Relaxed structures from a DFT study of interstitial O near the interface of amorphous Al2O3 on amorphous In3GaZn2O8

They can include metastable forms and reference structures, such as a clean host or a free molecule. Learned potentials proposed many of the starting structures, and made any amorphous part.

A periodic cell (Al52Ga10In30O159Zn20, charge -1, net moment 1 μB), relaxed in HSE06:
271
Lattice="11 0 0 0 11 0 0 0 26.1985" pbc="T T T"
O 7.556 9.448 0.25
O 0.357 10.056 0.213
In 8.299 3.506 0.348
O 5.564 7.163 0.628
In 2.601 3.735 0.651
Zn 6.938 0.204 0.812
Zn 3.622 0.323 0.771
O 9.267 5.154 1.036
Ga 5.766 5.272 1.046
O 6.005 3.177 1.132
In 3.493 7.449 1.1
O 1.337 7.701 1.148
In 9.402 9.085 1.086
O 3.89 5.206 1.415
In 0.119 6.004 1.413
Zn 0.075 2.405 1.606
O 9.202 2.254 1.706
O 3.288 9.66 1.752
O 3.314 2.02 1.919
Zn 1.351 9.704 1.959
O 1.072 3.959 2.275
O 5.868 0.115 2.434
O 9.467 7.482 2.409
O 0.88 0.789 2.579
O 8.87 10.491 2.584
Zn 8.484 5.705 2.727
In 5.378 2.117 2.767
O 6.545 5.648 2.756
O 3.927 7.251 3.157
Zn 4.142 5.157 3.421
Ga 10.344 0.081 3.502
Ga 2.363 1.534 3.483
Zn 8.884 2.693 3.538
O 0.577 6.489 3.609
O 0.262 9.432 3.64
In 4.267 9.428 3.591
O 7.172 1.945 3.955
O 9.451 4.475 4.032
Ga 10.206 7.72 4.118
O 4.748 3.487 4.17
O 6.145 8.924 4.2
In 7.269 10.693 4.17
O 3.525 0.327 4.293
In 0.657 4.421 4.308
Zn 2.322 7.084 4.293
O 10.033 1.456 4.624
In 6.444 6.892 4.58
O 2.68 5.249 4.827
O 1.775 2.566 4.895
O 8.545 7.132 5.002
O 2.932 8.683 5.232
Zn 1.179 9.479 5.406
In 6.305 2.874 5.618
O 8.809 10.162 5.624
O 6.865 4.986 5.673
O 10.831 8.093 5.895
Zn 4.329 0.499 6.048
O 6.348 0.494 6
In 8.968 4.951 6.069
In 3.095 3.888 6.245
O 0.126 4.862 6.28
O 5.164 6.927 6.251
In 9.159 1.036 6.51
Zn 1.154 1.595 6.545
O 4.5 2.387 6.602
O 8.101 2.933 6.753
In 8.876 8.39 6.852
O 1.123 10.658 6.887
Zn 0.364 6.574 7.075
In 3.886 8.234 7.118
Zn 5.866 5.468 7.304
O 10.581 2.103 7.466
O 9.34 6.394 7.64
O 4.325 10.262 7.582
O 2.113 2.823 7.779
O 1.769 7.761 7.87
O 4.154 4.713 8.049
O 7.167 8.728 7.974
In 6.452 10.748 8.004
Ga 0.905 9.468 8.244
O 8.37 0.554 8.431
In 3.998 2.505 8.693
O 10.165 9.12 8.804
O 5.956 1.717 8.918
In 7.777 2.783 8.859
O 6.814 4.81 8.898
In 0.336 3.013 9.129
O 4.373 8.001 9.201
Zn 8.615 5.598 9.266
O 9.415 3.848 9.736
Zn 2.196 7.514 9.829
O 1.816 9.62 9.848
In 3.957 10.052 9.835
O 3.299 0.997 9.924
In 6.535 8.139 9.881
In 4.733 5.227 10.01
O 6.065 10.174 10.164
In 9.249 0.124 10.261
O 10.917 1.262 10.271
O 1.715 3.84 10.419
O 8.461 7.213 10.406
Ga 10.096 8.097 10.393
Zn 1.571 0.447 10.662
O 4.528 3.275 10.686
O 0.459 6.944 10.673
Zn 5.918 1.62 10.895
O 7.952 1.716 10.898
O 3.136 6.335 11.04
O 5.945 6.48 11.088
Ga 2.906 2.922 11.578
O 9.78 9.54 11.578
In 1.317 5.397 11.915
In 9.125 3.027 11.957
O 3.708 9.522 12.006
Zn 7.808 6.482 12.163
O 2.087 1.426 12.279
In 4.445 7.457 12.275
O 10.756 4.062 12.501
O 7.901 4.633 12.626
O 6.235 8.484 12.632
O 5.374 1.209 12.657
Zn 5.489 10.299 12.761
O 2.853 4.225 12.859
O 10.017 1.398 13.256
Ga 9.876 9.016 13.404
O 8.68 7.602 13.537
Ga 0.83 1.501 13.587
In 2.447 9.438 13.664
O 0.589 8.434 13.782
O 3.405 7.521 14.005
Ga 5.887 2.121 14.134
O 0.809 5.759 14.062
O 5.654 3.942 14.231
Al 10.873 4.313 14.233
O 7.714 2.484 14.328
Al 7.526 4.301 14.32
Zn 3.82 4.518 14.393
O 1.375 0.011 14.532
In 7.031 8.416 14.578
O 6.172 10.306 14.633
O 0.879 2.941 14.728
O 9.336 9.98 14.903
Al 0.667 7.169 15.048
O 9.366 4.617 15.113
In 9.114 1.124 15.164
O 7.196 5.739 15.379
O 3.057 9.398 15.714
O 5.083 1.569 15.765
O 4.005 5.752 15.944
Al 3.611 7.635 15.864
O 10.194 7.373 15.99
O 5.529 7.657 15.954
Al 8.832 6.203 16.083
Al 5.942 0.052 16.173
O 1.911 6.901 16.24
Al 1.809 10.547 16.246
O 2.969 3.532 16.279
Al 5.715 5.819 16.433
O 7.541 0.68 16.526
Al 1.196 2.659 16.483
O 8.007 8.133 16.535
Al 9.629 9.135 16.517
O 10.352 2.097 16.644
Al 2.341 5.204 16.709
O 2.02 1.161 16.886
Al 4.503 2.843 16.899
O 0.367 9.711 16.941
O 0.633 4.332 17.039
O 5.737 4.114 17.201
Al 9.746 3.613 17.381
O 5.485 9.846 17.378
Al 6.468 8.226 17.479
O 8.825 5.18 17.581
O 8.84 10.393 17.65
O 8.09 2.824 17.873
O 3.846 7.771 17.886
O 6.516 6.372 17.997
Al 7.253 4.36 18.134
Al 8.044 1.048 18.236
O 2.627 10.301 18.239
O 4.24 1.986 18.395
Al 4.093 9.418 18.366
O 2.531 5.317 18.459
Al 2.549 1.151 18.712
Al 0.876 9.645 18.67
O 1.447 2.6 18.837
Al 2.71 6.973 18.963
O 6.532 0.574 19.147
Al 1.083 4.393 19.082
O 10.239 3.551 19.176
O 1.361 8.034 19.207
O 6.774 8.522 19.227
O 10.213 9.123 19.319
O 9.337 1.022 19.533
O 0.045 5.798 19.466
O 0.806 0.237 19.575
Al 10.899 1.905 19.584
Al 7.189 6.799 19.675
Al 5.137 1.546 19.905
O 7.477 4.76 19.879
Al 9.427 5.078 19.936
Al 10.672 7.474 19.928
O 8.908 6.84 20.019
O 4.542 9.398 20.155
Al 6.411 10.019 20.24
Al 9.499 10.413 20.248
O 3.403 0.93 20.387
O 3.45 6.796 20.553
O 5.902 2.873 20.936
O 1.84 4.347 20.916
O 5.938 6.422 20.905
O 7.993 10.159 21.043
O 0.474 1.924 21.311
Al 6.138 4.67 21.318
Al 4.83 7.805 21.298
O 5.613 0.402 21.377
Al 0.953 0.205 21.463
Al 3.821 10.544 21.464
O 9.818 4.66 21.631
O 0.151 7.456 21.641
O 2.107 9.87 21.577
Al 2.948 5.525 21.652
O 10.414 10.428 21.75
O 6.148 8.815 22.002
Al 1.399 3.125 22.099
O 4.359 4.592 22.229
Al 6.495 1.745 22.254
Al 1.706 8.171 22.395
Al 0.107 5.772 22.517
O 3.614 8.256 22.596
Al 7.567 9.562 22.63
O 8.158 2.279 22.702
O 7.178 4.842 22.839
O 1.882 6.32 22.808
O 2.766 2.416 23.026
Al 8.817 4.072 22.972
O 0.644 4.064 23.333
O 4 10.933 23.283
Al 10.45 9.99 23.43
O 1.01 0.416 23.46
Al 4.148 3.401 23.52
O 8.978 8.895 23.467
O 7.071 0.058 23.592
O 5.591 2.382 23.679
O 9.837 5.914 23.772
Al 2.652 0.849 23.88
O 0.745 8.808 23.872
O 4.998 6.428 24.128
Al 8.453 1.372 24.225
Al 6.548 5.755 24.239
Al 4.126 7.892 24.219
Al 5.424 10.787 24.33
Al 9.24 7.386 24.417
O 9.817 0.294 24.57
O 9.346 3.398 24.602
O 7.544 7.113 24.838
O 5.361 9.092 24.823
Al 0.075 3.834 24.957
Al 0.528 0.589 25.345
O 4.022 3.374 25.303
O 2.805 8.035 25.36
O 2.354 0.602 25.557
O 7.458 1.768 25.648
Al 5.691 2.56 25.591
O 6.612 4.617 25.594
Al 1.004 8.403 25.63
O 5.194 0.74 25.819
O 0.45 2.308 25.849
O 10.243 7.778 25.807
Al 6.526 8.197 25.816
O 1.033 4.912 25.983

A periodic cell (Al52Ga10In30O159Zn20, charge -2), relaxed in HSE06:
271
Lattice="11 0 0 0 11 0 0 0 26.1985" pbc="T T T"
O 7.559 9.422 0.241
O 0.403 10.105 0.197
In 8.353 3.51 0.265
In 2.6 3.739 0.598
O 5.592 7.125 0.587
Zn 6.909 0.169 0.803
Zn 3.606 0.348 0.759
Ga 5.778 5.238 1.029
O 9.309 5.166 0.995
O 5.994 3.171 1.103
In 3.527 7.452 1.091
In 9.408 9.107 1.102
O 1.375 7.734 1.154
O 3.897 5.2 1.398
In 0.153 6.034 1.399
Zn 0.071 2.463 1.557
O 9.198 2.292 1.689
O 3.301 9.68 1.743
O 3.307 2.039 1.911
Zn 1.36 9.727 1.955
O 1.074 4.003 2.258
O 5.861 0.126 2.432
O 9.456 7.498 2.425
O 0.87 0.84 2.556
O 8.867 10.516 2.576
O 6.569 5.64 2.728
Zn 8.505 5.701 2.683
In 5.384 2.129 2.752
O 3.933 7.255 3.151
Zn 4.111 5.141 3.403
Ga 10.351 0.121 3.473
Ga 2.352 1.567 3.483
Zn 8.863 2.71 3.523
O 0.569 6.518 3.615
In 4.252 9.438 3.602
O 0.262 9.469 3.641
O 7.161 1.955 3.962
O 9.443 4.489 4.024
O 4.744 3.487 4.15
Ga 10.188 7.738 4.137
O 6.145 8.929 4.162
In 7.256 10.709 4.18
O 3.477 0.326 4.298
In 0.644 4.438 4.298
Zn 2.32 7.094 4.289
In 6.444 6.893 4.545
O 10 1.464 4.616
O 2.673 5.257 4.818
O 1.753 2.583 4.905
O 8.529 7.156 5.022
O 2.918 8.679 5.248
Zn 1.173 9.501 5.418
In 6.269 2.878 5.628
O 6.848 4.996 5.652
O 8.751 10.177 5.667
O 10.803 8.134 5.914
O 6.289 0.503 5.987
Zn 4.277 0.512 6.06
In 8.949 4.956 6.071
O 5.197 6.978 6.241
In 3.051 3.933 6.289
O 0.111 4.899 6.263
In 9.153 1.065 6.515
Zn 1.153 1.62 6.59
O 4.448 2.406 6.602
O 8.07 2.953 6.752
In 8.824 8.401 6.889
O 1.094 10.672 6.912
Zn 0.331 6.602 7.076
In 3.883 8.212 7.149
Zn 5.87 5.506 7.293
O 10.561 2.165 7.451
O 9.317 6.412 7.646
O 4.305 10.239 7.565
O 2.086 2.867 7.822
O 1.747 7.758 7.904
O 4.136 4.779 8.008
In 6.436 10.755 7.987
O 7.188 8.763 8.118
Ga 0.877 9.478 8.271
O 8.354 0.575 8.419
In 3.987 2.532 8.716
O 5.956 1.768 8.883
In 7.769 2.823 8.88
O 6.781 4.853 8.899
O 10.148 9.136 8.877
In 0.282 3.046 9.165
O 4.436 7.999 9.242
Zn 8.576 5.644 9.286
O 9.38 3.894 9.719
In 3.906 10.016 9.812
O 3.288 0.958 9.851
Zn 2.103 7.481 9.876
O 1.782 9.592 9.873
In 4.716 5.288 9.988
In 6.538 8.236 10.094
O 5.998 10.312 10.147
In 9.281 0.116 10.22
O 10.95 1.228 10.202
O 1.611 3.916 10.471
O 8.446 7.227 10.476
Ga 10.066 8.129 10.488
Zn 1.601 0.465 10.678
O 4.42 3.348 10.653
Zn 5.965 1.37 10.815
O 0.404 6.956 10.801
O 7.971 1.687 10.89
O 3.096 6.326 11.02
O 5.954 6.427 11.184
Ga 2.846 3.02 11.6
O 9.775 9.59 11.638
In 1.167 5.379 12.038
O 3.566 9.499 12.019
In 9.035 2.899 12.161
Zn 7.829 6.45 12.235
O 2.081 1.481 12.263
In 4.404 7.445 12.256
O 6.131 8.641 12.439
O 5.217 1.293 12.553
O 10.785 3.822 12.605
O 8.086 4.683 12.812
Zn 5.249 10.38 12.778
O 2.769 4.28 12.934
O 10.022 1.275 13.308
O 8.526 7.762 13.534
Ga 9.78 9.119 13.495
Ga 0.848 1.437 13.598
In 2.274 9.226 13.63
O 3.232 7.307 13.899
O 0.401 8.336 13.928
Ga 5.795 2.232 13.983
O 7.643 2.391 14.091
O 5.718 4.055 14.229
O 0.446 5.685 14.166
Zn 3.901 4.708 14.312
Al 10.828 4.082 14.361
Al 7.629 4.245 14.466
In 6.864 8.467 14.532
O 1.371 10.899 14.47
O 6.078 10.376 14.553
O 0.913 2.776 14.835
O 9.353 10.069 15.033
In 9.1 1.238 15.219
Al 0.421 7.067 15.209
O 9.337 3.884 15.313
O 7.372 5.685 15.523
O 5.029 1.69 15.634
O 5.417 7.489 15.568
O 3.037 9.274 15.631
Al 3.57 7.522 15.771
Al 5.892 0.214 16.045
O 3.97 5.677 15.995
O 1.843 6.815 16.193
Al 1.835 10.463 16.173
O 10.039 7.396 16.272
O 2.939 3.472 16.35
Al 5.741 5.894 16.418
O 7.479 0.751 16.507
O 7.872 8.31 16.541
Al 1.268 2.558 16.61
Al 9.668 9.234 16.618
Al 2.307 5.129 16.69
Al 8.457 6.551 16.688
O 2.133 1.032 16.841
O 10.422 1.917 16.857
Al 4.509 2.883 16.885
O 0.613 4.289 16.986
O 0.406 9.709 16.973
Al 9.772 3.591 17.232
O 5.733 4.145 17.222
O 5.543 9.976 17.292
O 8.959 5.152 17.715
O 3.917 7.676 17.799
Al 7.166 9.352 17.758
O 8.108 2.823 17.852
O 6.811 6.283 17.909
O 8.702 10.194 17.943
Al 7.284 4.36 18.126
Al 8.084 1.051 18.216
O 2.751 10.182 18.239
O 4.323 1.905 18.332
Al 4.236 9.302 18.293
O 2.531 5.263 18.436
Al 2.618 1.044 18.651
O 1.517 2.551 18.685
Al 0.999 9.574 18.676
Al 2.796 6.906 18.907
Al 1.091 4.342 19.06
O 6.589 0.48 19.184
O 10.316 3.521 19.153
O 1.456 7.949 19.189
O 6.815 8.589 19.28
Al 10.94 1.861 19.432
O 10.387 9.078 19.406
O 0.909 0.221 19.476
O 9.374 1.017 19.518
O 0.106 5.754 19.527
Al 7.224 6.837 19.592
Al 9.452 5.046 19.844
Al 5.167 1.492 19.857
O 7.506 4.698 19.893
O 8.946 6.843 19.915
Al 10.756 7.431 19.931
Al 9.48 10.364 20.144
O 4.587 9.346 20.155
O 3.454 0.883 20.346
Al 6.412 9.997 20.411
O 3.534 6.738 20.504
O 6.004 6.431 20.842
O 5.911 2.839 20.885
O 1.92 4.267 20.852
O 8.04 10.144 21.093
O 0.536 1.898 21.199
Al 6.184 4.662 21.249
Al 0.958 0.18 21.347
Al 4.861 7.769 21.28
O 5.622 0.378 21.412
Al 3.808 10.494 21.441
O 2.104 9.845 21.544
O 9.779 4.699 21.636
Al 2.993 5.47 21.58
O 0.169 7.434 21.656
O 10.426 10.438 21.691
Al 1.44 3.073 22.038
O 6.191 8.795 22.011
Al 6.473 1.754 22.207
O 4.413 4.569 22.186
Al 1.726 8.136 22.381
Al 0.153 5.744 22.488
O 3.641 8.246 22.566
O 8.153 2.17 22.678
O 1.948 6.284 22.733
Al 7.642 9.494 22.662
O 7.194 4.782 22.798
Al 8.779 3.91 22.859
O 2.81 2.382 22.976
O 0.694 4.032 23.256
O 3.989 10.887 23.277
O 1.005 0.41 23.448
Al 10.53 10.015 23.378
Al 4.172 3.385 23.48
O 9.071 8.866 23.467
O 7.092 10.953 23.645
O 5.608 2.35 23.655
Al 2.651 0.837 23.85
O 10.136 5.952 23.921
O 0.798 8.804 23.864
O 5.07 6.427 24.066
Al 8.383 1.217 24.201
Al 6.606 5.722 24.201
Al 4.149 7.86 24.192
Al 5.416 10.742 24.321
Al 9.35 7.38 24.44
O 9.333 3.498 24.525
O 9.825 0.278 24.551
O 7.621 7.083 24.792
O 5.377 9.052 24.814
Al 0.043 4.011 24.871
Al 0.518 0.662 25.323
O 4.047 3.381 25.263
O 2.838 8.014 25.347
O 2.353 0.702 25.542
O 7.47 1.754 25.623
Al 5.704 2.547 25.57
O 6.639 4.598 25.567
Al 1.04 8.438 25.631
O 5.197 0.721 25.799
O 0.402 2.402 25.791
Al 6.565 8.152 25.777
O 10.279 7.827 25.86
O 1.084 4.968 25.955

A periodic cell (Al52Ga10In30O159Zn20, charge +2), relaxed in HSE06:
271
Lattice="11 0 0 0 11 0 0 0 26.1985" pbc="T T T"
O 0.338 10.049 0.213
O 7.551 9.463 0.254
In 8.265 3.516 0.399
O 5.544 7.167 0.605
In 2.591 3.749 0.653
Zn 6.942 0.222 0.808
Zn 3.626 0.328 0.774
O 9.25 5.166 1.03
Ga 5.752 5.287 1.044
In 3.483 7.457 1.099
O 1.334 7.706 1.149
In 9.397 9.091 1.074
O 6.015 3.198 1.154
O 3.882 5.214 1.419
In 0.104 6.018 1.402
Zn 0.071 2.428 1.607
O 9.205 2.248 1.716
O 3.285 9.664 1.747
O 3.326 2.034 1.921
Zn 1.349 9.694 1.948
O 1.067 3.975 2.274
O 5.865 0.124 2.442
O 9.454 7.494 2.406
O 0.877 0.793 2.553
O 8.862 10.499 2.576
Zn 8.471 5.728 2.719
In 5.371 2.131 2.778
O 6.529 5.657 2.765
O 3.936 7.261 3.161
Zn 4.132 5.166 3.409
Ga 10.345 0.091 3.467
Ga 2.359 1.522 3.453
Zn 8.895 2.699 3.542
O 0.57 6.507 3.611
O 0.255 9.439 3.628
In 4.265 9.436 3.577
O 7.178 1.957 3.951
O 9.446 4.486 4.019
Ga 10.201 7.737 4.104
In 7.261 10.684 4.131
O 4.729 3.498 4.212
O 6.126 8.927 4.234
O 3.512 0.327 4.29
In 0.652 4.445 4.298
Zn 2.32 7.099 4.277
O 10.063 1.452 4.625
In 6.416 6.892 4.566
O 2.668 5.264 4.817
O 1.784 2.567 4.864
O 8.527 7.115 4.996
O 2.931 8.692 5.237
Zn 1.176 9.485 5.378
In 6.331 2.857 5.622
O 8.788 10.142 5.593
O 6.853 4.972 5.7
O 10.814 8.105 5.891
Zn 4.336 0.484 6.023
O 6.359 0.497 5.987
In 8.964 4.986 6.038
In 3.161 3.836 6.133
O 0.106 4.852 6.28
O 5.165 6.918 6.275
In 9.146 1.006 6.459
Zn 1.143 1.598 6.465
O 4.527 2.357 6.615
O 8.15 2.931 6.745
In 8.844 8.38 6.815
O 1.079 10.677 6.854
Zn 0.371 6.574 7.036
In 3.881 8.245 7.111
Zn 5.844 5.451 7.306
O 10.595 2.076 7.443
O 9.339 6.413 7.633
O 4.308 10.28 7.588
O 2.104 2.815 7.701
O 1.762 7.773 7.845
O 7.168 8.742 7.987
In 6.436 10.749 7.987
O 4.161 4.673 8.065
Ga 0.898 9.47 8.204
O 8.367 0.558 8.371
In 3.995 2.515 8.678
In 7.775 2.748 8.835
O 10.157 9.161 8.814
O 5.95 1.697 8.913
O 6.807 4.79 8.9
In 0.359 3.013 9.097
Zn 8.619 5.578 9.222
O 4.35 8.033 9.222
O 9.427 3.824 9.684
Zn 2.241 7.5 9.776
O 1.809 9.648 9.807
In 3.937 10.104 9.818
In 6.533 8.153 9.878
O 3.248 1.065 9.959
In 4.811 5.165 10.036
In 9.265 0.046 10.152
O 6.044 10.186 10.174
O 10.858 1.3 10.294
O 1.812 3.742 10.347
Ga 10.124 8.04 10.334
O 8.478 7.179 10.394
Zn 1.5 0.421 10.645
O 0.507 6.916 10.634
O 4.604 3.224 10.701
Zn 5.959 1.624 10.916
O 7.969 1.638 10.866
O 3.173 6.278 10.984
O 5.973 6.492 11.11
Ga 2.96 2.766 11.532
O 9.806 9.496 11.525
In 9.221 2.93 11.837
In 1.401 5.305 11.799
O 3.666 9.546 11.987
Zn 7.831 6.355 12.096
In 4.4 7.487 12.188
O 2.074 1.312 12.285
O 10.847 3.963 12.379
O 7.926 4.5 12.549
O 6.143 8.557 12.626
O 5.341 1.22 12.697
O 2.871 4.098 12.806
Zn 5.465 10.342 12.755
O 10.028 1.393 13.316
Ga 9.84 8.962 13.296
O 8.61 7.577 13.494
Ga 0.849 1.438 13.607
In 2.416 9.455 13.634
O 0.545 8.43 13.824
O 3.328 7.498 13.911
O 0.848 5.677 13.96
Al 10.954 4.202 14.1
Ga 5.876 2.066 14.206
Al 7.528 4.205 14.236
O 5.664 3.909 14.25
O 7.685 2.41 14.447
Zn 3.786 4.403 14.367
In 6.982 8.413 14.497
O 1.404 10.985 14.597
O 0.944 2.895 14.721
O 6.333 10.36 14.689
O 9.396 9.921 14.847
O 9.425 4.494 14.926
Al 0.723 7.062 14.934
In 9.126 1.103 15.205
O 7.278 5.712 15.298
Al 3.606 7.59 15.709
O 3.108 9.35 15.684
O 5.209 1.525 15.894
O 4.012 5.749 15.876
Al 8.976 5.909 15.899
O 10.149 7.272 15.861
O 5.544 7.611 15.873
O 1.916 6.888 16.195
Al 10.07 9.037 16.217
Al 6.104 0.021 16.286
O 3.015 3.526 16.263
Al 5.749 5.737 16.304
Al 1.957 10.563 16.287
Al 1.22 2.656 16.482
O 10.382 2.078 16.663
Al 2.365 5.188 16.705
O 7.78 0.434 16.762
O 7.753 8.337 16.752
O 2.091 1.191 16.904
Al 4.52 2.819 16.946
O 0.664 4.324 17.037
O 0.461 9.75 16.953
O 5.752 4.105 17.152
Al 9.765 3.548 17.446
O 8.624 9.119 17.36
O 5.42 9.851 17.401
O 8.86 5.118 17.467
Al 6.027 8.1 17.61
O 8.037 2.854 17.871
O 6.527 6.325 17.935
O 4.053 7.781 17.981
Al 7.244 4.427 18.105
O 2.619 10.313 18.214
Al 7.906 1.194 18.368
O 2.579 5.329 18.447
O 4.224 2.04 18.472
Al 4.075 9.483 18.459
Al 0.92 9.649 18.72
Al 2.549 1.187 18.756
O 1.43 2.612 18.845
Al 2.812 6.965 18.988
Al 1.136 4.399 19.109
O 1.428 8.009 19.143
O 6.46 0.576 19.175
O 10.187 3.504 19.207
O 6.654 8.469 19.265
O 10.27 9.115 19.332
O 9.348 0.87 19.352
O 0.044 5.766 19.426
O 0.827 0.249 19.584
Al 10.893 1.872 19.575
Al 7.2 6.782 19.695
O 7.505 4.785 19.846
Al 10.708 7.444 19.9
Al 5.093 1.56 19.993
Al 9.434 5.068 19.964
O 8.931 6.846 19.968
O 4.497 9.414 20.207
Al 6.357 9.98 20.319
Al 9.5 10.358 20.276
O 3.37 0.92 20.424
O 3.469 6.78 20.595
O 1.839 4.351 20.921
O 5.947 6.396 20.915
O 5.931 2.863 20.972
O 7.978 10.152 21.031
O 0.433 1.932 21.305
O 5.588 0.399 21.408
Al 6.121 4.652 21.364
Al 4.844 7.777 21.354
Al 0.943 0.222 21.509
Al 3.784 10.524 21.524
O 9.83 4.676 21.637
O 0.172 7.436 21.612
O 2.065 9.857 21.564
Al 2.947 5.517 21.693
O 10.392 10.45 21.766
O 6.159 8.822 21.991
Al 1.371 3.125 22.105
O 4.355 4.574 22.24
Al 6.519 1.709 22.318
Al 1.7 8.185 22.412
Al 0.106 5.774 22.541
O 3.608 8.305 22.601
O 8.177 2.311 22.7
Al 7.561 9.593 22.657
O 1.877 6.332 22.829
O 7.179 4.859 22.851
O 2.745 2.428 23.031
Al 8.824 4.12 22.994
O 0.628 4.074 23.34
O 3.976 10.945 23.314
O 1.011 0.428 23.452
Al 4.138 3.391 23.536
O 8.969 8.907 23.479
Al 10.432 10.008 23.455
O 7.043 0.098 23.564
O 5.583 2.385 23.7
O 9.798 5.901 23.767
Al 2.639 0.873 23.908
O 0.723 8.812 23.868
O 4.998 6.471 24.051
Al 6.531 5.773 24.244
Al 4.123 7.928 24.227
Al 8.545 1.515 24.267
Al 5.42 10.82 24.346
Al 9.223 7.386 24.427
O 9.825 0.326 24.584
O 9.344 3.368 24.613
O 7.532 7.122 24.85
O 5.365 9.118 24.823
Al 0.075 3.834 24.973
O 4.008 3.377 25.315
Al 0.523 0.592 25.375
O 2.796 8.046 25.357
O 2.338 0.601 25.576
Al 5.691 2.583 25.602
O 6.578 4.623 25.589
Al 0.998 8.4 25.628
O 7.46 1.795 25.655
O 5.196 0.762 25.84
O 10.243 7.762 25.806
Al 6.521 8.216 25.822
O 0.457 2.316 25.856
O 1.022 4.927 25.981
